chalcopyrite BeGeP2
functional: derived from a search for surface states (r²SCAN)
remark: may differ on a face or cut of like energy
surface band gap as a percentage of the bulk gap at the semi-local level: 62 %

Mg3WN4 (Pmn2_1)
functional: derived from a search for surface states (r²SCAN)
remark: may differ on a face or cut of like energy
surface band gap as a percentage of the bulk gap at the semi-local level: 74 %

Zn8Te7S (F-43m)
functional: derived from a search for surface states (r²SCAN+rVV10)
surface band gap as a percentage of the bulk gap at the semi-local level: 100 %

tetragonal Sr2MgWO6
functional: derived from a search for surface states (r²SCAN)
remark: may differ on a face or cut of like energy
surface band gap as a percentage of the bulk gap at the semi-local level: 85 %